DFT results

With ωB97X-D3(BJ), we obtain for the gas-phase abstraction Co(acac)2 + NH2 → Co(CH3C(O)CHC(CH2)O)(acac) + NH3 (acac: acetylacetonate) a reaction entropy ΔSr (298 K, 1 bar) of 1.5 J/(mol K) and a zero-point vibrational energy contribution to the heat of reaction of 5.2 kJ/mol.
With DFT-HSE06, we obtain for a N-on-Te substitution in zinc-blende cadmium(II) telluride in F4̄3m, no. 216 (μi = μi(pure element) for every species) (remark: not checked against measurements) a ΔHf (EF = E_VBM + Eg/2) of 3.40 eV, a defect charge state q (EF at midgap) of -1 e and a ΔEf(q = -1) with the Fermi energy at the VBM of 4.18 eV.
With DFT-r2SCAN, we obtain for an In atom (bonded to 5 O; to 6 O without the defect; 2.61 Å from the defect) at an O vacancy holding two H (charge +2; as one H on metal and a hydroxyl; the missing O was bonded to 1 In and 2 Ga; nearest metals Ga at 1.8 Å, Ga at 2.0 Å, In at 2.6 Å, In at 3.3 Å and In at 3.3 Å) in amorphous In-Ga oxide (In:Ga = 2:1) (remark: not checked against measurements; a learned potential made the glass; includes a lasting rearrangement of the glass; without the cell's charged background, about 0.2 eV higher per unit of positive charge; with the core hole its sign may differ) an initial-state In 1s core-level binding energy shift relative to the In average in the defect-free film of 0.51 eV and an initial-state In 1s core-level shift (CLS) from the same atom's binding energy in the pristine structure of 0.15 eV.
With LAK on r2SCAN geometries, we obtain for an O atom (bonded to 1 In, 1 Ga and 2 Zn; 2.92 Å from the defect) at an O vacancy holding one H (charge -1; as H on metal; the missing O was bonded to 1 In, 2 Ga and 1 Zn; nearest metals Ga at 1.5 Å, Zn at 1.7 Å, In at 2.4 Å, Ga at 2.5 Å and Ga at 2.9 Å) in glassy InGaZnO₄ (remark: such values missed their lab check; a learned potential made the glass; it may ionize in a larger cell; metals trap two of the electrons, and in HSE06 such forms are almost never as stable as charge +1; the sign means little, as η is near 1) a nuclear quadrupole coupling constant C_Q of ¹⁷O of -2.10 MHz.
Calculations on an O atom (bonded to 2 Ga and 1 Zn; 3.02 Å from the defect) at an O vacancy (charge +2; the missing O was bonded to 4 Zn; nearest metals Zn at 2.4 Å, Zn at 2.8 Å, Zn at 3.0 Å, Zn at 3.1 Å and Ga at 3.6 Å) in amorphous In-Ga-Zn oxide (In:Ga:Zn = 1:3:6) with HSE06 on r2SCAN geometries (remark: such values missed their lab check; a learned potential made the glass; includes a lasting rearrangement of the glass) yield a nuclear quadrupole coupling constant C_Q of ¹⁷O of 5.73 MHz.
With DFT-PBEsol, we obtain for the band of the wag of SH2 bonded to Zn (the lower in wavenumber of 2 such; one mode per cell) at the reacting site before the step S-H* + MoO2Cl2 → S-MoO2Cl* + HCl on (110) face of zinc-blende ZnS covered with one H₂S per outermost zinc atom, with one in three molecules dissociated into SH and H (supercell cross-section 1.2 nm²) (remark: not checked against measurements; rough, from few k-points) a per-cell infrared absorption intensity summed over x and y in the surface plane of 3.2 km/mol.
With DFT-r2SCAN, we obtain for an O atom (bonded to 3 Ga; 3.58 Å from the defect) at interstitial H (charge +1; as a hydroxyl; nearest metals Ga at 2.4 Å, Ga at 2.6 Å, Ga at 2.7 Å, In at 2.8 Å and In at 2.9 Å) in amorphous In-Ga-O with In:Ga = 1:5 (remark: not checked against measurements; a learned potential made the glass; without the cell's charged background, about 0.2 eV higher per unit of positive charge; with the core hole its sign may differ) an initial-state O 1s core-level binding energy shift relative to the O average in the defect-free film of 0.21 eV and an initial-state O 1s core-level shift (CLS) from the same atom's binding energy in the pristine structure of -0.03 eV.
Calculations on a surface N atom (bonded to 2 H, and to O of the adsorbate; donating an H bond to N; 0.7 Å above the adsorbate-free surface's top heavy atom) beside reacted O3 (split into H2NO (with NH2 from the slab, with no bond to the surface) and O2 (on Si)) on α-cristobalite SiO2(101) with 4.9 NH2 per nm² (coverage 0.61 per nm²) with r2SCAN+rVV10 (remark: one of several forms of this termination; the surface is metastable, as it has a lower form; other products may be lower) yield a length of the shortest nitrogen–hydrogen bond of 1.02 Å, a largest bonded N–H distance of 1.03 Å, a N(surface)-O(adsorbate) bond distance of 1.28 Å and a H···N hydrogen-bond length (as donor) of 2.11 Å.
With DFT (LDA), we obtain for ZrO₂:(Zn,W) in the polar Pca2₁ phase, on 6.25% and 6.25% of cation sites respectively (no applied stress, one SQS realization with cell contents Zr₂₈Zn₂W₂O₆₄) (remark: not checked against measurements) a Hill-averaged bulk modulus of 209 GPa and a shear modulus G (VRH) of 98 GPa.
With DFT (LDA), we obtain for 2L MoSi₂N₄ (parallel, AbBcBbA BcCaCcB) (anion sites in capitals, lowest plane first, at a biaxial strain of +4%) (remark: not checked against measurements) an absolute VBM position (referenced to the vacuum above) of -5.029 eV and a conduction band edge with respect to the vacuum level above the slab of -4.335 eV.
Calculations on the gas-phase protolysis AlH(CH3CH(CH3)O)(CH3) + H2 → AlH2(CH3CH(CH3)O) + CH4 with ωB97X-D3(BJ) yield a d(Al-C) for the reacting bond of reactant 1 of 1.94 Å, a Mayer bond order in reactant 1 of the Al–C bond involved in the reaction of 1.09, a Hirshfeld partial charge on the Al atom of the first reactant of 0.58 e, a r_H–H (reacting bond, reactant 2) of 0.76 Å and a Mayer bond order for the H-H bond of the second reactant that undergoes reaction of 1.00.
With DFT-r2SCAN, we obtain for an O atom (bonded to 4 Zn; 2.78 Å from the defect) at an O vacancy holding two H (charge 0; as two H on metals; the missing O was bonded to 4 Zn; nearest metals Zn at 1.6 Å, Zn at 2.1 Å, Zn at 2.1 Å, Zn at 2.7 Å and Zn at 3.5 Å) in amorphous Ga-Zn-O with Ga:Zn = 1:5 (remark: not checked against measurements; a learned potential made the glass; includes a lasting rearrangement of the glass; with the core hole its sign may differ) an initial-state O 1s core-level binding energy shift relative to the O average in the defect-free film of -0.13 eV and an initial-state O 1s core-level shift (CLS) from the same atom's binding energy in the pristine structure of -0.04 eV.